DFT results

LAK on r2SCAN geometries gives a Zn atom (bonded to 4 O; 2.74 Å from the defect) at an O vacancy holding two H (charge +2; as one H on metal and a hydroxyl; the missing O was bonded to 3 In and 1 Zn; nearest metals In at 2.1 Å, In at 2.1 Å, In at 2.6 Å, Zn at 2.7 Å and Ga at 3.2 Å) in amorphous InGaZnO4 (cooled at 3 K/ps) (remark: such values missed their lab check; a learned potential made the glass) a ⁶⁷Zn NMR quadrupolar coupling parameter C_Q of 19.3 MHz.